Calculations on HfO6Pb2Zr (space group #99) (under biaxial strain of +0.8% in the (110) plane) with GGA-PBEsol yield a strain energy per atom of 1.334 meV per atom and an average in-plane stress (σ_xx + σ_yy)/2 (tensile > 0) of 2.120 GPa. Calculations on NbO5Ta (space group #26) (under biaxial strain of +3% in the (010) plane) with GGA-PBE yield a strain energy per atom of 4.232 meV per atom and an average in-plane stress (σ_xx + σ_yy)/2 (tensile > 0) of 1.378 GPa. Calculations on Sb2Te3 (space group Pnma) (+2.4% uniaxial strain along [001]) with PBE+D3(BJ) yield a strain energy per atom of 2.149 meV per atom and a uniaxial tensile stress (negative in compression) of 0.920 GPa. Calculations on GeO8Si2Sn (space group #44) (under biaxial strain of +1.2% in the (100) plane) with rigid-ion Morse (force field) yield a strain energy per atom of 4.249 meV per atom and an average in-plane stress (σ_xx + σ_yy)/2 (tensile > 0) of 5.782 GPa. Calculations on a sheet of MoSe2 (-3% biaxial strain in its plane) with GGA-PBE yield a strain energy per atom of 26.19 meV per atom and an avg. in-plane σ_2D (tension > 0) of -4.558 N/m. With PET-OMAD-S (machine-learned potential), we obtain for Ga (space group Cmce) (-1.5% biaxial strain in the (001) plane) a strain energy per atom of 2.897 meV per atom and an average in-plane stress (σ_xx + σ_yy)/2 (tensile > 0) of -1.689 GPa. Calculations on cubic SnTe (under biaxial strain of +1% in the (001) plane) with MACE-MPA-0 (machine-learned potential) yield a strain energy per atom of 2.061 meV per atom and an average in-plane stress (σ_xx + σ_yy)/2 (tensile > 0) of 0.987 GPa. Calculations on ordered Hf0.5Zr0.5N (space group #59) (under biaxial strain of +2% in the (001) plane) with GGA-PBEsol yield a strain energy per atom of 16.20 meV per atom and an average in-plane stress (σ_xx + σ_yy)/2 (tensile > 0) of 10.88 GPa.